Computed values

HfZrSi2O8 (I-4m2), +1.5% biaxial strain in the (001) plane; DFT (PBEsol); lattice parameter along the a axis 6.706 angstrom; unit-cell parameter c 5.933 angstrom; density 5.649 g/cm^3; mean nearest-neighbour distance 1.730 angstrom; smallest first-neighbour distance of zirconium 2.159 angstrom; maximum distance from Zr to its first-shell neighbors 2.249 angstrom
monoclinic ordered Hf0.5Zr0.5O2 (P2_1/c); DFT (PBE); density 7.168 g/cm^3; mean nearest-neighbour distance 2.097 angstrom; lattice parameter along the a axis 5.861 angstrom; unit-cell edge length b 4.881 angstrom; unit-cell parameter c 5.860 angstrom; angle β between the conventional lattice vectors a and c 112.7 degrees